DFT results

Within optB86b-vdW on r2SCAN geometries, Zr solute in Ru2Al3 [I4/mmm] (rich limits set by the pure elements or spontaneous vacancies, ignoring other compounds) (remark: the same calculation in r2SCAN missed its lab check; this route is in doubt) is found to have a Ru-rich equilibrium activation enthalpy of diffusion via V_Ru, with its most stable site as the zero of energy of 7.76 eV, a Ru-rich equilibrium activation enthalpy of diffusion via V_Al, with its most stable site as the zero of energy of 3.16 eV, an Al-rich equilibrium activation enthalpy of diffusion via V_Ru, with its most stable site as the zero of energy of 3.38 eV and an Al-rich equilibrium activation enthalpy of diffusion via V_Al, with its most stable site as the zero of energy of 4.36 eV. NH3 on the (111) surface of rhodium precovered with 11.9 fluorine atoms per nm² (1.01 nm² cell) was studied in r2SCAN+rVV10//rev-vdW-DF2 (remark: the same calculation in rev-vdW-DF2 missed its lab check on clean surfaces; the slab's lower magnetic state isn't used), where its energy of adsorption (negative = exothermic) equals -2.47 eV and its E_ads − E_ads(clean surface), positive if weaker equals -1.21 eV. the second transition state in the aqueous cleavage of the Si-O bond of SiF-O at a corner of the prism Si6O9, on the edge between its two triangles, whose other corners bear H (a cluster model of SiO2) by HF with H3O⁺ (3 further explicit waters, etchant at 1 mol/L, its parts already together, associative path; at this point: Si-O breaks and H transfer) was studied in ωB97M-V/SMD//B3LYP-D4, where its Si–O(leaving group) Wiberg bond index equals 0.27, its IAO net charge q(Si) of the central atom equals 2.01 e and its IAO charge on the leaving O equals -0.87 e. Within r2SCAN+rVV10 on r2SCAN geometries, an Co atom dissolved interstitially in amorphous Si4O5N2 (charge +3, Fermi level at mid-gap, mean over cells' lowest sites) (remark: not checked against measurements; a learned potential made the glass; charge or spin leaves the guest in some cells) is found to have a formation energy in the Co-rich limit (bulk Co reference) of 6.78 eV and a solution energy relative to an isolated Co atom of 1.89 eV. Within optB88-vdW on rev-vdW-DF2 geometries, an ordered monolayer of the carboxylic acid C12H24O3 (R-COOH → RCOO* + H*, R = 11-hydroxyundecyl, H* on a surface anion) on bare AlN(10-10) (2.59 molecules per nm², 2 per cell) (remark: not checked against measurements) is found to have a reaction energy per molecule relative to the uncoated surface and gas-phase molecules (negative = favorable) of -5.90 eV. the gas-phase protolysis Pt(CH3O)Cl(CO)2 + CH3OH → Pt(CH3O)2(CO)2 + HCl was studied in ωB97M-V//ωB97X-D3(BJ) (remark: this method missed its lab check on transition metals' reaction enthalpies), where its heat of reaction ΔH at 298 K equals 83.4 kJ mol⁻¹, its Gibbs free energy change for the reaction at 100 °C and 1 bar equals 92.9 kJ mol⁻¹, its Gibbs free energy change for the reaction at 200 °C and 1 bar equals 95.4 kJ mol⁻¹, its Gibbs free energy change for the reaction at 300 °C and 1 bar equals 97.8 kJ mol⁻¹ and its Gibbs free energy change for the reaction at 400 °C and 1 bar equals 100.2 kJ mol⁻¹. Within transition-state theory with Eckart tunneling on ωB97M-V//ωB97X-D3(BJ), the gas-phase reaction Sn(OH)Cl3 + H2O → Sn(OH)2Cl2 + HCl (remark: this method missed its lab check on rates) is found to have a base-10 logarithm of the limiting high-pressure rate constant k_∞ in cm³ molecule⁻¹ s⁻¹ at 100 °C of -21.3, a base-10 logarithm of the limiting high-pressure rate constant k_∞ in cm³ molecule⁻¹ s⁻¹ at 200 °C of -19.7, a base-10 logarithm of the limiting high-pressure rate constant k_∞ in cm³ molecule⁻¹ s⁻¹ at 300 °C of -18.7 and a base-10 logarithm of the limiting high-pressure rate constant k_∞ in cm³ molecule⁻¹ s⁻¹ at 400 °C of -17.9. Within hybrid DFT (HSE06), an argon interstitial (Ar_i) in Al2SbAs [P-4m2] (an ordered alloy) (remark: the carriers may be the host's own; a charge may not be stable; a lower state may be missing; a further charge may be stable; this method missed its lab check) is found to have a maximum stable charge state, q_max of 2 e and a lower limit of the stable charge states of 0.00 e. Al segregant at the O-terminated Rh(111)/SiO2(0001) coincidence interface (SiO2 as α-quartz) (one solute atom per 0.81 nm², matched at 13:4 surface cells, rotated by 13.9°, SiO2 strained by -1.5% and -1.5%) was studied in DFT (PBEsol) (remark: not checked against measurements; an idealized interface, with no sites tried inside the SiO2; may depend strongly on the coverage), where its E_seg at the most favorable segregation site, relative to a substitutional site in bulk Rh (negative if bound) equals -2.47 eV. the gas-phase protolysis TaH3Cp2 + PH3 → TaH2(PH2)Cp2 + H2 was studied in ωB97M-V//ωB97X-D3(BJ), where its Eckart tunneling correction factor for the highest transition state at 100 °C equals 1.1, its Eckart tunneling correction factor for the highest transition state at 200 °C equals 1.1, its Eckart tunneling correction factor for the highest transition state at 300 °C equals 1.1 and its Eckart tunneling correction factor for the highest transition state at 400 °C equals 1. Within DFT (r2SCAN), the sulfur–fluorine complex (S_N–F_N) in gallium nitride (in its lowest form at each charge) (remark: not checked against measurements) is found to have a minimum principal component of the elastic dipole tensor, charge state +1, Fermi level at the valence band maximum (positive for expansion) of 14.8 eV, an intermediate principal value of the elastic dipole tensor (positive = expansive) for charge state +1, Fermi level at the VBM of 23.4 eV and a largest principal value of the elastic dipole tensor in charge state +1 with the Fermi level at the VBM (positive for lattice expansion) of 30.3 eV. SiGe (F-43m) with a substitutional vanadium concentration of 1.5×10²¹ cm⁻³ (6.25% of the germanium sublattice) (ordered alloy, periodic array of neutral dopants, at the undoped r2SCAN lattice, no spin-orbit coupling) was studied in DFT (r2SCAN) (remark: not checked against measurements), where its mean energy of the minority-spin V d level in the valence band (above the valence band edge) equals -0.40 eV, its bottom of the minority-spin V d level in the valence band (above the valence band edge) equals -0.85 eV, its top of the minority-spin V d level in the valence band (above the valence band edge) equals -0.07 eV, its filling of the minority-spin V d level in the valence band equals 87 % and its share on V of the minority-spin V d level in the valence band equals 28 %. A Zn atom (bonded to 4 O; 3.21 Å from the defect) at interstitial H (charge -1; as H on metal; nearest metals Ga at 1.6 Å, Zn at 1.8 Å, Ga at 2.9 Å, Ga at 3.2 Å and Zn at 3.2 Å) in a-GaZnO (Ga:Zn = 2:1) was studied in DFT (r2SCAN) (remark: not checked against measurements; a learned potential made the glass; usually not the lowest form at this charge; without the cell's charged background, about 0.2 eV higher per unit of positive charge; with the core hole its sign may differ), where its initial-state Zn 1s core-level shift (CLS) from the mean Zn binding energy in the defect-free film equals 0.15 eV and its Zn 1s BE shift (initial state only, same atom, defective minus pristine) equals 0.05 eV. Within r2SCAN+rVV10, sphalerite-type Al0.75Sc0.25N with 2.08% Ca occupancy of the cation sites and 2.08% O occupancy of the anion sites (stress-free, one quasi-random Al35Sc12CaN47O cell) (remark: not checked against measurements) is found to have an energy difference from the wurtzite phase, E − E_wurtzite of 109.1 meV per formula unit. F at the Σ5 (001) twist GB in fcc Ir (substituting for Ir 0.7 Å from the boundary plane, one solute atom per 0.74 nm²) was studied in DFT (r2SCAN) (remark: this method missed its lab check), where its E_seg vs. substitutional solute in bulk Ir (E_seg < 0: segregation favored) equals -1.52 eV. the aqueous cleavage of the Si-H bond of SiH(CH3)2-H (a cluster model of hydrogen-rich SiC or SiCO) by HF (3 further explicit waters, etchant at 1 mol/L, direct path with no adduct) was studied in ωB97M-V/C-PCM//B3LYP-D4 (remark: this method missed its lab check), where its complexation free energy at 25 °C (reactant complex minus separated reactants) equals 39.1 kJ mol⁻¹, its activation free energy ΔG‡ for Si–H scission with Si–F bond formation and 4 H transfers at 25 °C (referenced to infinitely separated reactants) equals 116.2 kJ mol⁻¹ and its relative Gibbs energy of the post-reaction complex (25 °C, separated reactants as zero) equals -59.1 kJ mol⁻¹. The reaction O-H* + (O)2Zr(NMe2)2* → (O)3Zr(NMe2)* + HNMe2 (later ligand exchange; following O-H* + Zr(NMe2)4 → O-Zr(NMe2)3* + HNMe2 and then O-H* + O-Zr(NMe2)3* → (O)2Zr(NMe2)2* + HNMe2; the grafted Zr is bonded to two O and one OH of the surface) on α-Al2O3(0001) hydroxylated to 15.3 bridging OH/nm² (1.37 nm² cell) was studied in HSE06-D3(BJ)//r2SCAN+rVV10, where its vacuum-referenced LUMO level of the slab after the step and desorption of any gaseous product equals -0.86 eV. a near-interface C dangling bond with three Si neighbours in SiO2 on the polar 4H-SiC surfaces (0.8 Å into the 4H-SiC from interface 2, the C face, (000-1), of 4H-SiC against SiO2, total charge 0, reaction: C-H + HCl → C-Cl + H2) was studied in r2SCAN+rVV10 + transition-state theory with a kT/h prefactor (remark: one path at one site in one model; an end point may not be fully relaxed; the products have a lower arrangement; not checked against measurements), where its log10(k_reverse [s⁻¹]) at 125 °C, incl. ZPE equals -2.4 and its log10(k_reverse [s⁻¹]) at 400 °C, incl. ZPE equals 4.1. the AlHI2* → AlI2* + H* step on a θ-CuAl2(101) slab with mixed Al/Cu termination was studied in RPBE//rev-vdW-DF2 (remark: this method puts whole depositions too far uphill), where its reaction energy with each species adsorbed separately equals -0.23 eV. a W vacancy near the interface of h-BN on monolayer WSe2 (3.2 Å into the monolayer WSe2 from interface 2, at a site bonded to 6 Se) was studied in HSE06+D3(BJ) (remark: one site in one model; includes a wider rearrangement of the stack; the carrier is trapped on other atoms nearby; not converged with the cell's size; this method missed its lab check), where its vertical level for charge 0 → -1 above the VBM of monolayer WSe2 equals 0.75 eV, its lattice relaxation energy following the vertical 0 → -1 transition equals 0.16 eV, its vertical level for charge -1 → 0 above the VBM of monolayer WSe2 equals 0.47 eV, its lattice relaxation energy following the vertical -1 → 0 transition equals 0.13 eV and its 1D configuration coordinate offset ΔQ, charge states 0/-1 equals 4.2 amu^½ Å. Within PBEsol (partly with r2SCAN force constants) + T-matrix and Boltzmann transport, an iridium substitutional on silicon (Ir_Si) in zinc-blende GeSi [F-43m] (ordered model, charge +1, no free-carrier scattering, 1e20 defects/cm³) (remark: the same calculation in r2SCAN missed its lab check on dopants that give free carriers; from a small supercell, whose images affect the defect strongly; the real, disordered material conducts heat much less well) is found to have a κ_L (300 K, boundary MFP 20 nm) of 7.11 W/(m·K), a κ_L (300 K, boundary MFP 100 nm) of 13.7 W/(m·K) and a κ_L (300 K, boundary MFP 1000 nm) of 21.3 W/(m·K). Within rev-vdW-DF2, MoOBr adsorbed on the Si-terminated Mo3Si(110) surface precovered with 17.7 Si atoms/nm² (1.35 nm² cell) (remark: the surface itself rearranges; the search may have missed a lower arrangement of the layer) is found to have a Bader charge on the adsorbate (net) of -1.01 e, an adsorption-induced work function change of 0.36 eV and a harmonic ν_max of the adsorbate of 646 cm-1. the reaction Si3H8* → SiH3SiH2* + SiH3* on Si-terminated IrSi(011) (axes b < a < c) precovered with 8.9 Cl per nm² (1.57 nm² cell) was studied in r2SCAN+rVV10//rev-vdW-DF2 (remark: the same calculation in rev-vdW-DF2 missed its lab check on clean surfaces' barriers; only an estimate, as no saddle converged), where its activation energy (E_a) relative to the adsorbed reactant state equals 2.80 eV, its reverse E_a relative to isolated adsorbed products equals 5.52 eV and its transition-state level on the energy profile, with the gas-phase reactant as zero equals 2.44 eV. Within DFT-LDA, cadmium-doped wurtzite ZnO (8.33% of cation sites) ((0001) film at -2% biaxial strain, one quasi-random Zn44Cd4O48 cell, lowest unconstrained path found for polarization reversal in 48 formula units) (remark: not checked against measurements) is found to have an energy barrier to polarisation reversal, ΔE_b of 72.2 meV per formula unit.